We ran HSE03 on Cu2Pt (Cmcm, No. 63) and found that its computed bandgap is 0.00 eV. When La3GeSeS (C2, No. 5) is calculated with BEEF-vdW, the volume per atom is 28.8 Å³/atom.